Computed values

rev-vdW-DF2//r²SCAN+rVV10 run on chlorinated (-111)-oriented slab of monoclinic HfO2 with 9.2 × 10¹⁴ chlorine atoms per cm², reaction Hf(C2H5)2* + Cl* + C2H6(g) → Hf(C2H5)3* + HCl(g) at a top Hf atom (originally bonded to 4 O and 3 Cl), 1.31 nm² cell (remark: not checked against measurements; includes the strain of a crowded layer; may include a rearrangement of the surface) finished: reaction energy of ligand uptake = 2.45 eV
ωB97M-V//r²SCAN+rVV10 run on α-AlF3(01-12) with an added AlF3 monomer, reaction Al(NH3)* + NH3(g) → Al(NH3)2* at the added Al atom (originally bonded to 5 F), 1.92 nm² cell (remark: not checked against measurements; a state may be metastable) finished: reaction energy of ligand uptake = -1.81 eV
r²SCAN+rVV10 run on clean amorphous Al2O3 surface, reaction Al(acnac)2* + Hacnac(g) → Al(acnac)3* + H* (on O) (acnac = 4-iminopent-2-en-2-olate) at a top Al atom (originally bonded to 3 O), 1.11 nm² cell (remark: not checked against measurements; a state may be metastable; crowded by its periodic images; one patch of a glass that a learned potential made) finished: reaction energy of ligand uptake = -1.08 eV
HSE06-D3(BJ)//r²SCAN+rVV10 run on (111)-oriented bixbyite In2O3 with a clean surface, reaction In(SCH3)* + CH3SH(g) → In(SCH3)2* + H* (on O) at a top In atom (originally bonded to 5 O), 1.78 nm² cell (remark: not checked against measurements; a state may be metastable) finished: reaction energy of ligand uptake = -1.70 eV
ωB97M-V//r²SCAN+rVV10 run on HfF4(100) with one added HfF4 unit, reaction Hf(acac)2* + F* + Sn(acac)2(g) → Hf(acac)3* + SnF(acac)(g) at the added Hf atom (originally bonded to 6 F), 1.52 nm² cell (remark: not checked against measurements; a state may be metastable; crowded by its periodic images) finished: reaction energy of ligand uptake = -0.63 eV
r²SCAN+rVV10 run on fivefold-coordinated site on GaF3(01-12), reaction Ga(NMe2)2* + F* + HNMe2(g) → Ga(NMe2)3* + HF(g) at a top Ga atom (originally bonded to 5 F), 2.01 nm² cell (remark: not checked against measurements; a state may be metastable) finished: reaction energy of ligand uptake = 0.27 eV
r²SCAN+rVV10 run on (100)-oriented HfF4 surface, reaction Hf(CH3COO)2* + F* + CH3COOH(g) → Hf(CH3COO)3* + HF(g) at a top Hf atom (originally bonded to 6 F), 1.52 nm² cell (remark: not checked against measurements) finished: reaction energy of ligand uptake = -0.40 eV
r²SCAN+rVV10 run on (10-10) surface of fluorinated wurtzite-type ZnO, 11.9 F atoms/nm², reaction Zn(PEt3)* + PEt3(g) → Zn(PEt3)2* at a top Zn atom (originally bonded to 4 F and 1 O), 1.34 nm² cell (remark: not checked against measurements; a state may be metastable; crowded by its periodic images; the surface is metastable, as it has a lower form) finished: reaction energy of ligand uptake = -1.70 eV
RPBE//r²SCAN+rVV10 run on fluorinated β-Ga2O3(010) with 11.6 F/nm², reaction Ga(N2H4)* + N2H4(g) → Ga(N2H4)2* at a top Ga atom (originally bonded to 3 F and 2 O), 1.37 nm² cell (remark: not checked against measurements; a state may be metastable; the surface is metastable, as it has a lower form) finished: reaction energy of ligand uptake = -0.06 eV
HSE06-D3(BJ)//r²SCAN+rVV10 run on fluorinated monoclinic ZrO2(-111), with 18.0 F per nm², reaction Zr(OCH3)* + F* + Si(CH3)3(OCH3)(g) → Zr(OCH3)2* + SiF(CH3)3(g) at a top Zr atom (originally bonded to already come out onto the surface, 6.4 Å from its site, and has 6 F), in a rebuilt form of the surface, 1.33 nm² cell (remark: not checked against measurements; includes a rearrangement of the surface; the surface has many rebuilt forms, and lower ones may exist; the surface is metastable, as it has a lower form) finished: reaction energy of ligand uptake = -0.56 eV